{"compound": "bare Si(100), with buckled dimers (p(2×2))", "system": "Hf atom (in C9H24HfN3; bonded to 3 N, and to Si of the surface) of the adsorbed product of the step Hf(NEtMe)4 → Hf(NEtMe)3* + NEtMe*, coverage 0.85 per nm²", "method": "r²SCAN on r²SCAN+rVV10 geometries", "remark": "the product may have lower forms; less sure, as electrons probably drifted into a level that the hole pulls down", "Bader charge on Hf in the core-hole state, including the charge of the hole [e]": 1.86, "core-hole-induced increase in the adsorbate's Bader electron count (overestimates CT)": 0.67}
{"compound": "amorphous HfO2 with 6.7 OH per nm²", "system": "Hf atom (bonded to 4 O, and to 3 O of the surface) of intact adsorbed Hf(OMe)4, coverage 0.84 per nm²", "method": "r²SCAN on r²SCAN+rVV10 geometries", "remark": "one small patch, and a learned potential made the glass", "ground-state Bader charge of Hf [e]": 2.65, "Bader charge on Hf in the core-hole state, including the charge of the hole [e]": 2.77, "core-hole-induced increase in the adsorbate's Bader electron count (overestimates CT)": 0.41}
{"compound": "β-Si3N4(0001) with 6.0 NH2 and 6.0 NH per nm²", "system": "Hf atom (bonded to 4 I, and to N of the surface) of intact adsorbed HfI4, coverage 0.67 per nm²", "method": "r²SCAN on r²SCAN+rVV10 geometries", "ground-state Bader charge of Hf [e]": 2.10}